Computed values

* Ta2Mo [C2/m]: HSEsol density of states N(E) averaged over approximately E_F ± 0.2 eV 0.705 states/eV per atom
* Ta3Nb2Fe [Cmmm]: r2SCAN+rVV10 density of states N(E) averaged over approximately E_F ± 0.2 eV 1.022 states/eV per atom, spin polarisation in the vicinity of the Fermi level 9.25 %, largest local spin magnetic moment μ_spin 1.859 Bohr magnetons
* Pd5CuIn4 [P4/mmm], (1 1 0) slab, 9.1-Å-thick slab: HSE06 (remark: doubtful) density of states N(E) averaged over approximately E_F ± 0.2 eV 0.366 states/eV per atom
* Ca2Au2Al [C2/c], (100) surface, 14.8 Å film: r²SCAN density of states N(E) averaged over approximately E_F ± 0.2 eV 0.480 states/eV per atom
* Ru2Rh [P-3m1], (10-10) slab, 9.3-Å-thick slab: PBEsol density of states N(E) averaged over approximately E_F ± 0.2 eV 1.423 states/eV per atom
* YCuSb2 [P4/nmm], (100) surface, 10.6 Å film: PBEsol density of states N(E) averaged over approximately E_F ± 0.2 eV 0.332 states/eV per atom
* YPd7Si2 [I4/mmm], (1 0 0) slab, 6.0-Å-thick slab: r2SCAN+D3(BJ) density of states N(E) averaged over approximately E_F ± 0.2 eV 0.370 states/eV per atom
* IrAl3 [P4_2/mnm], (1 0 0) slab, 16.3-Å-thick slab: LDA density of states N(E) averaged over approximately E_F ± 0.2 eV 0.368 states/eV per atom
* Pt5Al [C2/m], (1 1 0) slab, 10.9-Å-thick slab: HISS density of states N(E) averaged over approximately E_F ± 0.2 eV 0.503 states/eV per atom
* PdHg [P2_13]: v2-sregTM density of states N(E) averaged over approximately E_F ± 0.2 eV 0.416 states/eV per atom
* SrPtAuSn2, (100) film, about 9 Å thick (on the ordered crystal's own axes): mBEEF (remark: doubtful) density of states N(E) averaged over approximately E_F ± 0.2 eV 0.497 states/eV per atom
* TiMo8 [I4/mmm]: HSE06 density of states N(E) averaged over approximately E_F ± 0.2 eV 0.382 states/eV per atom
* D019 Ti3Sn [P63/mmc], (10-11) surface, 10.3 Å film: BLYP density of states N(E) averaged over approximately E_F ± 0.2 eV 1.411 states/eV per atom
* RhIn2 [Fm-3m], (1 1 1) slab, 10.9-Å-thick slab: HSE06 (remark: doubtful) density of states N(E) averaged over approximately E_F ± 0.2 eV 0.450 states/eV per atom
* Ba4LaO5 [I4]: HSE06 density of states N(E) averaged over approximately E_F ± 0.2 eV 0.187 states/eV per atom
* Ag2PdSn [P-6m2], (11-20) slab, 6.0-Å-thick slab: r2SCAN+SOC (remark: doubtful) density of states N(E) averaged over approximately E_F ± 0.2 eV 0.451 states/eV per atom
* Sc6PtSe2 [P-62m]: MS-B86bl density of states N(E) averaged over approximately E_F ± 0.2 eV 1.093 states/eV per atom
* Mg2AuAg [Fm-3m], (1 1 0) slab, 6.9-Å-thick slab: HSE06 (remark: doubtful) density of states N(E) averaged over approximately E_F ± 0.2 eV 0.365 states/eV per atom
* Zn2In3, (100) film, about 11 Å thick: EV93 density of states N(E) averaged over approximately E_F ± 0.2 eV 0.434 states/eV per atom
* Hf4AlC2Se [P-6m2]: HISS density of states N(E) averaged over approximately E_F ± 0.2 eV 0.141 states/eV per atom
* Zr3Au3Cu2 [P-62m], (10-10) slab, 17.8-Å-thick slab: PBEsol density of states N(E) averaged over approximately E_F ± 0.2 eV 0.966 states/eV per atom
* SrMg2Rh [Cmcm], (0 0 1) slab, 8.0-Å-thick slab: r2SCAN+SOC density of states N(E) averaged over approximately E_F ± 0.2 eV 0.540 states/eV per atom
* Ga3NPSb [Imm2]: r2SCAN+D3(BJ)-ATM density of states N(E) averaged over approximately E_F ± 0.2 eV 0.172 states/eV per atom
* HfZrTaSe6 [R3], 2D form, 1L: HSE06+D3(BJ) density of states N(E) averaged over approximately E_F ± 0.2 eV 0.305 states/eV per atom